Computed values

Compound; Case; Functional; Remark; Result
*HCOO → *CO2 + *H over Mo(321); -; harmonic transition-state theory on RPBE//rev-vdW-DF2; -; "log₁₀ of the forward rate constant kf (s⁻¹) at 200 °C 1.6; log₁₀ of the forward rate constant kf (s⁻¹) at 300 °C 3.6; log₁₀ of the forward rate constant kf (s⁻¹) at 400 °C 4.9; log10 kb (s⁻¹ per site, unit coverages) at 300 °C 2.5"
*RuO4 → *RuO3 + *O over Ru(10-15); -; harmonic transition-state theory on r2SCAN+rVV10//rev-vdW-DF2; "the same calculation in rev-vdW-DF2 missed its lab check on barriers; it probably has a faster way to split"; "log₁₀ of the forward rate constant kf (s⁻¹) at 200 °C 11.9; log₁₀ of the forward rate constant kf (s⁻¹) at 300 °C 12.0; log₁₀ of the forward rate constant kf (s⁻¹) at 400 °C 12.2; log10 kb (s⁻¹ per site, unit coverages) at 300 °C 3.3; common logarithm of the reaction probability per molecule striking the surface from the gas at 300 °C 0.0"
surface reaction cyclo[CH2CH2CH2CHCH2CH2CHCH](ads) → cod(ads) + H(ads) on Rh(111); cod: 1,5-cyclooctadiene; harmonic transition-state theory on RPBE//rev-vdW-DF2; -; "log₁₀ of the forward rate constant kf (s⁻¹) at 200 °C 8.7; log₁₀ of the forward rate constant kf (s⁻¹) at 300 °C 9.5; log₁₀ of the forward rate constant kf (s⁻¹) at 400 °C 10.0; log10 kb (s⁻¹ per site, unit coverages) at 300 °C 6.4"
*CH2C(O)CHCHCHCH → *CHCHCHCHC(CH)O + *H over Ir(211); -; harmonic transition-state theory on r2SCAN+rVV10//rev-vdW-DF2; the same calculation in rev-vdW-DF2 missed its lab check on barriers; "log₁₀ of the forward rate constant kf (s⁻¹) at 200 °C 8.3; log₁₀ of the forward rate constant kf (s⁻¹) at 300 °C 9.2; log₁₀ of the forward rate constant kf (s⁻¹) at 400 °C 9.8; log10 kb (s⁻¹ per site, unit coverages) at 300 °C 4.3"
surface reaction SiCl2N(C(CH3)(NCH(CH3)2))(CH(CH3)2)(ads) → iPr-amd(ads) + SiCl2(ads) on the Ni/Si termination of NiSi(111); iPr-amd: N,N'-diisopropylacetamidinate; harmonic transition-state theory on RPBE//rev-vdW-DF2; -; "log₁₀ of the forward rate constant kf (s⁻¹) at 200 °C 0.2; log₁₀ of the forward rate constant kf (s⁻¹) at 300 °C 2.4; log₁₀ of the forward rate constant kf (s⁻¹) at 400 °C 3.9; log10 kb (s⁻¹ per site, unit coverages) at 300 °C -3.8"